{"formula": "quartz (O2Si)", "sg": "No. 154", "case": "(B_Si–Ge_Si) defect complex, spin state with total moment 1 μB for defect charge -2 and 0 μB for defect charge -3, metastable form of the defect at charge -3", "xc": "r2SCAN", "remark": "one charge is never the lowest (negative U); the pair isn't bound at some charges; an unsure charge correction; one vibration describes it poorly; such barriers missed their lab check, and real ones can be far lower", "classical electron capture barrier at charge -2 from the configuration coordinate diagram [eV]": 0.60, "Marcus barrier for electron capture in charge state -2 [eV]": 0.31, "Marcus hole-capture barrier, q = -3 [eV]": 2.20}
{"formula": "monoclinic Ga2O3", "case": "(F_O–Mg_Ga) defect complex, charge +1, spin 1/2, on the O site with 3 Ga at a mean 1.91 Å and the Ga site with 6 O at a mean 2.00 Å, about C1 symmetry, nucleus: Mg with 5 O at 1.96 to 2.13 Å and 1 F at 2.11 Å, part of the defect, 2.13 Å from the atom with the most spin", "xc": "r²SCAN on HSE06 geometries", "remark": "the isotropic part lacks core polarization", "isotropic part of the ²⁵Mg hyperfine tensor [MHz]": 2.18, "²⁵Mg axial hyperfine parameter b (A∥ = a + 2b) [MHz]": -0.20}
{"formula": "gaseous SbHF2", "case": "name: difluorohydridoantimony", "xc": "G0W0@ωB97X-D3(BJ)//ωB97X-D3(BJ)", "remark": "not checked against measurements", "binding energy of occupied level 8, counted from the highest, with levels of like energy grouped [eV]": 19.7, "binding energy of occupied level 9, counted from the highest, with levels of like energy grouped [eV]": 36.0}
{"formula": "4H-CSi", "sg": "No. 186", "case": "Zn_Si, 4H polytype, Si(h) site, q = -1, 1 unpaired electron, no phonon-carrier scattering, directionally averaged", "xc": "HSE06 (partly with r²SCAN force constants) + T-matrix and Boltzmann transport", "remark": "the same calculation in r2SCAN missed its lab check on dopants that give free carriers; the defect's scattering is probably a little low; leaves out scattering by the defect's spin or reorientation; rough, as it's largely extrapolated to long waves; rough, as its electronic state depends on the k-points", "phonon thermal conductivity at room temperature and a defect density of 1 × 10²¹ cm⁻³ [W m⁻¹ K⁻¹]": 73.6}